First-principles data

SnTe in Pm-3m by PET-OMAD-S (machine-learned potential) → B0 48 GPa; vs measured: SnTe (cubic, Fm-3m): bulk modulus = 43.5 GPa (300 K)
Ba2CuH6 in #64 by DFT-PBEsol → ρ_calc 4.839 g/cm^3, average nearest-neighbour interatomic distance 2.052 Å, unit-cell parameter a 14.60 Å, lattice constant b 5.686 Å, c lattice constant 5.690 Å, average nearest-neighbor distance at the 4-coordinate Cu site 1.653 Å